transition-state theory on HSE06-D3(BJ)//r²SCAN+rVV10 gives tetrakis(dimethylamido)hafnium adsorbed on a full inhibitor layer of butylphosphonic acid (bound by BuPO3H2 + OH* → PC4H10O3* + H2O; 3.3 per nm²), less one molecule per cell, on a-HfO2 with an OH site density of 6.7 sites/nm² (simulation cell cross-section 1.19 nm²) (remark: not checked against measurements; one patch of a glass that a learned potential made; with estimated vibrations) a molecular desorption activation energy from the local Arrhenius slope at 250 °C of 1.09 eV, a log10[k_des,mol (s⁻¹)] at 150 °C of 6.1, a log10[k_des,mol (s⁻¹)] at 250 °C of 8.6 and a log10[k_des,mol (s⁻¹)] at 350 °C of 10.3.

transition-state theory on r²SCAN+rVV10 predicts that tricarbonyl(1,3-cyclohexadiene)ruthenium adsorbed on a full inhibitor layer of (dimethylamino)trimethylsilane (bound by SiMe3(NMe2) → SiC5H14N* + ½ H2; 1.9 per nm²), less one molecule per cell, on bare Ru(0001) surface (simulation cell cross-section 1.57 nm²) (remark: not checked against measurements; the inhibitors move aside, over an unknown barrier; with estimated vibrations) has a molecular desorption activation energy from the local Arrhenius slope at 250 °C of 4.05 eV, a log10 of the desorption prefactor of the molecularly adsorbed species in s⁻¹ at 250 °C of 20.9, a log10[k_des,mol (s⁻¹)] at 150 °C of -27.3, a log10[k_des,mol (s⁻¹)] at 250 °C of -18.1 and a log10[k_des,mol (s⁻¹)] at 350 °C of -11.8.

transition-state theory on r²SCAN+rVV10 gives tetrakis(tert-butoxo)hafnium adsorbed on a full inhibitor layer of acetylacetone (enol) (bound by Hacac + NH2* → C5H7O2* + NH3; 3.4 per nm²) on amorphous Si3N4 with 4.3 NH2 and 4.3 NH per 100 Å² of surface (simulation cell cross-section 1.16 nm²) (remark: not checked against measurements; crowded by its periodic images; one patch of a glass that a learned potential made; the slab has a lower form; with estimated vibrations) a molecular desorption activation energy from the local Arrhenius slope at 250 °C of 0.89 eV, a log10 of the desorption prefactor of the molecularly adsorbed species in s⁻¹ at 250 °C of 20.8, a log10[k_des,mol (s⁻¹)] at 150 °C of 10.2 and a log10[k_des,mol (s⁻¹)] at 250 °C of 12.2.

transition-state theory on optB88-vdW//r²SCAN+rVV10 predicts that (cyclopentadienyl)tris(dimethylamido)hafnium adsorbed on a full inhibitor layer of methanesulfonic acid (bound by MeSO3H + OH* → CH3SO3* + H2O; 3.4 per nm²), less one molecule per cell, on a-SiO2 with an OH site density of 4.1 sites/nm² (simulation cell cross-section 1.45 nm²) (remark: not checked against measurements; one patch of a glass that a learned potential made; the slab has a lower form; with estimated vibrations) has a molecular desorption activation energy from the local Arrhenius slope at 250 °C of 0.93 eV, a log10[k_des,mol (s⁻¹)] at 150 °C of 8.0, a log10[k_des,mol (s⁻¹)] at 250 °C of 10.1 and a log10[k_des,mol (s⁻¹)] at 350 °C of 11.6.

transition-state theory on optB88-vdW//r²SCAN+rVV10 predicts that MoO2Cl2 adsorbed on a full inhibitor layer of ethanol (bound by EtOH + OH* → C2H5O* + H2O; 5.4 per nm²), less one molecule per cell, on a-Al2O3 with an OH site density of 7.2 sites/nm² (simulation cell cross-section 1.11 nm²) (remark: not checked against measurements; one patch of a glass that a learned potential made; the slab has a lower form; with estimated vibrations) has a molecular desorption activation energy from the local Arrhenius slope at 400 °C of 1.02 eV, a log10[k_des,mol (s⁻¹)] at 250 °C of 8.5, a log10[k_des,mol (s⁻¹)] at 400 °C of 10.7 and a log10[k_des,mol (s⁻¹)] at 550 °C of 12.1.

transition-state theory on r²SCAN+rVV10 gives (cyclopentadienyl)tris(dimethylamido)hafnium adsorbed on a full inhibitor layer of methanesulfonic acid (bound by MeSO3H → CH3SO3* + ½ H2; 6.1 per nm²), less one molecule per cell, on bare W(110) surface (simulation cell cross-section 1.48 nm²) (remark: not checked against measurements; with estimated vibrations) a molecular desorption activation energy from the local Arrhenius slope at 250 °C of 0.75 eV, a log10 of the desorption prefactor of the molecularly adsorbed species in s⁻¹ at 250 °C of 19.1, a log10[k_des,mol (s⁻¹)] at 150 °C of 10.1, a log10[k_des,mol (s⁻¹)] at 250 °C of 11.9 and a log10[k_des,mol (s⁻¹)] at 350 °C of 13.0.

transition-state theory on optB88-vdW//r²SCAN+rVV10 predicts that triethylaluminium adsorbed on bare Mo(110) surface (simulation cell cross-section 1.12 nm²) (remark: not checked against measurements) has a molecular desorption activation energy from the local Arrhenius slope at 250 °C of 2.21 eV, a log10[k_des,mol (s⁻¹)] at 150 °C of -6.5, a log10[k_des,mol (s⁻¹)] at 250 °C of -1.4, a log10[k_des,mol (s⁻¹)] at 350 °C of 2.0 and a log10[k_des,mol (s⁻¹)] at 450 °C of 4.4.